| Crystal | Symmetry | System | Theory | Remark | Result |
|---|---|---|---|---|---|
| SrPb$_3$ | Pm-3m | under biaxial strain of +3% in the (111) plane, other dimensions fixed | PET-OMAD-S (machine-learned potential) | - | energy relative to the unstrained structure 13.42 meV per atom; average in-plane stress (σ$_{xx}$ + σ$_{yy}$)/2 (tensile > 0) 2.168 GPa |
| TaWSe4 | P-3m1 | +1% biaxial strain in the (0001) plane, other dimensions held | r2SCAN+rVV10 | - | DOS within ~0.4 eV of E$_F$ 0.341 states/eV per atom |
| Cu$_3$Ni | I4/mmm | -2% [100] uniaxial strain | r²SCAN | doubtful: the average over energy may be far from the value at the Fermi level itself, and can even change the other way | DOS within ~0.2 eV of E$_F$ 0.441 states/eV per atom |
| IrPtSi2 | P21/m | +1.5% biaxial strain in the (010) plane | GGA-PBEsol | - | a 5.502 Å; b 3.498 Å; cell length c 6.124 Å; volumetric mass density 12.49 g/cm^3; average nearest-neighbour interatomic distance 2.415 Å; shortest Pt–neighbor distance in the first coordination shell 2.451 Å |